Computed values

When an O atom (neighbours Ga at 1.78 Å (which has 4 O), Zn at 1.89 Å (4 O), Zn at 1.96 Å (6 O); 3.32 Å from the defect) at an O vacancy (charge +2; the missing O was bonded to 1 Ga and 2 Zn; nearest metals Ga at 2.0 Å, Ga at 3.0 Å, Zn at 3.0 Å, Zn at 3.0 Å and Ga at 3.1 Å) in amorphous InGaZnO4 cooled from the melt at 270 K/ps (broadening = 1 eV, energy calibrated to expt. ZnO peak) is calculated with r²SCAN with a full core hole (remark: not checked against measurements; a learned potential made the glass; includes a lasting rearrangement of the glass), the oxygen K-edge photoabsorption cross section at peak 1 of 3 is 0.80 Mb, the cross section at the 2nd of 3 maxima in the O K-edge NEXAFS is 1.11 Mb and the oxygen K-edge X-ray absorption cross section at peak 3 of 3 is 0.37 Mb.
When Hf on Se's site in free-standing monolayer 2H-MoSe2 is calculated with dielectric-dependent range-separated hybrid r²SCAN, the q at E_F = E_VBM + E_g/2 is 0.00 e, the largest stable q (signed) is 1 e and the minimum stable defect charge q_min is 0.00 e.
We ran HSE06 on H_i defect in amorphous In-W oxide, cation ratio In:W = 14:1 (remark: a learned potential made the glass; the activation energy is too high, to judge by measurements on In-Ga-Zn oxides) and found that its σ_Em,LR over samples, from the deepest site, q = +1 is 0.18 eV.
When an additional N atom in a-TaC (saddle point that sets the percolation threshold energy in one cell, nearby Ta at 1.91, 1.98 and 2.00 Å, not ZPE-corrected) is calculated with RPBE on rescaled r²SCAN geometries (remark: not checked against measurements; a cell of the glass isn't fully settled; the settled glass's own saddles weren't calculated, which makes the barrier unsure; the chain of hops may not join up in DFT; for H in metallic glasses such barriers are mostly above the measured ones; a learned potential made the glass), the activation energy for permeation per atom relative to N2 gas is 2.12 eV.
When an O atom (neighbours Ga at 1.91 Å (which has 5 O), Zn at 1.95 Å (4 O), Zn at 1.98 Å (4 O), In at 2.20 Å (6 O)) in amorphous mixed oxide of indium, gallium and zinc in the atomic proportions 2:3:1 (undefected host, quenched structure no. 3, broadening width 1 eV, energies corrected to reproduce the experimental peak in ZnO) is calculated with LAK with a full core hole on r²SCAN geometries (remark: such values missed their lab check; a learned potential made the glass), the photon energy at which the O K-edge absorption cross section first reaches 0.25 Mb is 532.72 eV, the intensity-weighted mean energy of the O K-edge absorption (528–548 eV) is 538.55 eV and the energy of the sole O K-edge XANES peak is 535.4 eV.
We ran rev-vdW-DF2 on the reaction CH2N* → CH2* + N* on Al-terminated NiAl(100) and found that its breaking C-N bond distance at the TS is 2.12 Å, its magnitude of the TS imaginary frequency with the slab atoms held fixed is 457 1/cm, its transition-state net Bader charge of the adsorbate is -2.67 e and its ZPVE correction to the forward barrier height is -0.10 eV.
We ran r2SCAN on an O atom (bonded to 1 In, 1 Ga and 2 Zn; 3.57 Å from the defect) at an O vacancy (charge +2; the missing O was bonded to 2 In and 2 Zn; nearest metals Zn at 2.3 Å, In at 2.3 Å, In at 2.3 Å, Zn at 2.8 Å and Zn at 3.2 Å) in amorphous In-Ga-Zn oxide (In:Ga:Zn = 1:1:2) (remark: not checked against measurements; a learned potential made the glass; without the cell's charged background, about 0.2 eV higher per unit of positive charge; with the core hole its sign may differ) and found that its ΔE_B(O 1s, initial state) with respect to the pristine-film O average is 0.36 eV and its defect-induced initial-state shift in the O 1s binding energy of the same atom is 0.29 eV.
We ran RPBE on Br diffusion along the Σ5 (310)[001] symmetric tilt grain boundary in fcc Rh (remark: the same calculation in r2SCAN missed its lab check) and found that its substitutional Br energy relative to the most stable Br site there is 0.00 eV, its ΔE(Br_Rh–V_Rh) vs. the lowest-energy Br configuration there is 0.29 eV and its energy of the Br interstitial/interstitialcy relative to the lowest-energy Br configuration there is 0.65 eV.
When the reaction of Si(OCH3)4 with PH3 to form CH3OSi(OCH3)(PH2)OCH3 and CH3OH in the gas phase is calculated with PW6B95-D3(BJ)//ωB97X-D3(BJ), the Δ_rH(298 K) is 102.2 kJ/mol.
We ran HSE06 on r²SCAN geometries on a Ga atom (bonded to 4 O at 1.82 to 2.00 Å) in amorphous mixed oxide of indium, gallium and zinc in the atomic proportions 1:3:2 (melt-quench model no. 6, without defects) (remark: such values missed their lab check; a learned potential made the glass) and found that its nuclear quadrupole coupling constant C_Q of ⁷¹Ga is 27.2 MHz.
When the band of the Mo-Cl stretch of Cl bonded to Mo (mixed with the skeletal bend at Mo bonded to Cl and three O; one mode per cell) at the reacting site before the step O-H* + O-MoO2Cl* → (O)2MoO2* + HCl (earlier: MoO2Cl2 binds at O-H and loses Cl as HCl) on Si(100)-(2×1) with coadsorbed OH and H (one pair per dimer, all OH along one edge of the dimer row) (1.2 nm² per periodic cell) is calculated with rev-vdW-DF2, the wave number (harmonic) is 437 1/cm.
When Mg/Ti co-substituted wurtzite GaN with cation-site fractions of 16.7% Mg and 16.7% Ti (film orientation (0001), 0% biaxial strain, single quasi-random Ga32Mg8Ti8N48 supercell, lowest unconstrained path located for switching 48 formula units) is calculated with LDA (remark: not checked against measurements), the energy barrier to polarisation reversal, ΔE_b is 94.0 meV per formula unit.
We ran optB88-vdW//rev-vdW-DF2 on SiF3CH3* dissociating to CH3* + SiF3* on Mo/Si-terminated tetragonal MoSi2 (110) (remark: not checked against measurements) and found that its surface reaction energy ΔE, each adsorbate in its own cell is -0.16 eV.
When Ta_i in GaAs (net spin moment: 2 μB for charge +1, 1 μB for charge 0) is calculated with r2SCAN (remark: the carrier changes its orbital on the way; one charge would lose its carrier to a band; from an extrapolated curve; such barriers missed their lab check, and real ones can be far lower), the classical hole trapping barrier from configuration-coordinate potential energy curves, defect charge 0 before capture is 1.24 eV.
When a Zn atom (bonded to 4 O; 3.55 Å from the defect) at an O vacancy holding one H (charge -1; as H on metal; the missing O was bonded to 1 In and 3 Zn; nearest metals Zn at 2.2 Å, Zn at 2.2 Å, Zn at 2.2 Å, In at 2.3 Å and Zn at 2.7 Å) in amorphous indium-zinc oxide (1:1 In:Zn) is calculated with LAK on r²SCAN geometries (remark: such values missed their lab check; a learned potential made the glass; it may ionize in a larger cell; metals trap two of the electrons, and in HSE06 such forms are almost never as stable as charge +1), the ⁶⁷Zn quadrupole coupling constant (C_Q) is -31.9 MHz.
When the Nb_Hf–F_O pair in m-HfO2 (charge 0, spin 1, on the O site with 3 Hf at a mean 2.08 Å, about C1 symmetry, nucleus: Hf with 7 O at 2.02 to 2.26 Å, 3.92 Å from the atom with the most spin) is calculated with DD-PBE0 on HSE06 geometries, the spin density integrated over the atom's Voronoi cell is 0.011 electrons.
When wurtzite Al0.75Sc0.25N with Zn on 8.33% of the cation sites and Zr on 8.33% of the cation sites (stress-free, one quasi-random Al28Sc12Zr4Zn4N48 cell, uniform polarization reversal through the layered hexagonal structure) is calculated with HSE06 on r²SCAN+rVV10 geometries (remark: not checked against measurements), the energy barrier to polarisation reversal, ΔE_b is 77.3 meV per formula unit.
When MoSSe bilayer on the AbA BcB-to-AbA CaC sliding path, upper layer S-Mo-Se and lower layer Se-Mo-S (bottom to top) (layers pressed together at 4 GPa, registry given from bottom to top, anions as capital letters) is calculated with optB86b-vdW (remark: not checked against measurements; sensitive to the choice of valence shells), the energy per unit length of a shear soliton (FK model) is 1.454 eV/nm, the Frenkel-Kontorova tensile soliton energy is 2.334 eV/nm and the domain wall (DW) width (tensile type, Frenkel-Kontorova estimate) is 3.91 nm.
We ran r²SCAN-D4/SMD//B3LYP-D4 on Ga-O bond breaking by HCl(aq) in Ga2O3 modeled as a GaCl2(H2O)-OGa(OH)2(H2O) cluster (with 3 extra waters treated explicitly, 1 mol L⁻¹ preassembled etchant, metal first coordinates the incoming group) (remark: this method missed its lab check; the metal has fewer neighbors than in many solids, so may react far more easily than its film; the metal may hold too few waters; ωB97M-V's barriers on metals are below measured ones; forms with a further bridge, which can be much lower, were left out) and found that its Gibbs energy of activation at 25 °C taken as the largest increase from the reactants or any preceding minimum is 35.1 kJ/mol and its decadic logarithm of the Eyring–Polanyi rate per bond in s⁻¹ at 25 °C with the pre-formed etchant complex at 1 mol dm⁻³ is 6.6.
We ran HSE06 on r²SCAN+rVV10 geometries on rock salt Al0.75Sc0.25N with C on 4.17% of the anion sites and O on 4.17% of the anion sites (unstressed, disorder represented by a single Al36Sc12C2N44O2 quasirandom cell) (remark: this method missed its lab check) and found that its theoretical VBM–CBM gap (counting any defect levels) is 2.82 eV.
When a Ga atom (bonded to 3 O at 1.84 to 1.97 Å; 1.5 Å from the defect's centre; 3.8 Å into the amorphous InGaZn4O7 from the interface) at an O vacancy (charge 0; 2.7 Å into the amorphous InGaZn4O7 from the interface) in a stack of amorphous HfO2 on amorphous InGaZn4O7 is calculated with r²SCAN ΔSCF on HSE06 geometries (remark: atoms' shifts narrowly missed their lab check; one small model of the interface), the ΔBE(Ga 2p) vs. the interior mean of defect-free amorphous InGaZn4O7 is -0.42 eV.
When a Zn atom (bonded to 4 O at 1.89 to 1.99 Å; 2.2 Å from the defect's centre; 5.0 Å into the amorphous In3GaZn2O8 from the interface) at interstitial H (charge +1; 3.2 Å into the amorphous In3GaZn2O8 from the interface) in a stack of amorphous HfO2 film on amorphous In3GaZn2O8 is calculated with r²SCAN ΔSCF on HSE06 geometries (remark: atoms' shifts narrowly missed their lab check; one small model of the interface), the ΔBE(Zn 2p) vs. the interior mean of defect-free amorphous In3GaZn2O8 is 0.00 eV.
We ran HSE06 on r²SCAN geometries on an H atom (neighbours In at 1.78 Å (which has 4 O), In at 1.96 Å (5 O); nearest O at 2.29 and 2.45 Å) at interstitial H (charge -1; as H on metal; nearest metals In at 1.8 Å, In at 2.0 Å, Ga at 2.8 Å, Ga at 2.8 Å and In at 3.2 Å) in amorphous indium-gallium oxide (1:5 In:Ga) (remark: such values missed their lab check, which had only other elements; a learned potential made the glass; usually not the lowest form at this charge; includes a lasting rearrangement of the glass) and found that its ²H quadrupolar coupling constant (C_Q) is 0.060 MHz and its η_Q is 0.29.
When Li_i at the C core of the vacancy-type Frank partial in SiC in P63mc, No. 186 (polytype 4H, Burgers vector b = 1/4[0001], line sense ⟨11-20⟩, fault lying in (0001), best core structure located, defects 12.3 Å apart along the core) is calculated with HSE06 on r²SCAN geometries (remark: the same calculation in r2SCAN missed its lab check in Si), the defect–dislocation binding energy at midgap E_F, q = 0 at the core and q = +1 in the bulk, positive for attraction is 1.40 eV and the binding energy to the dislocation in charge state +1 (positive = attractive) is 1.04 eV.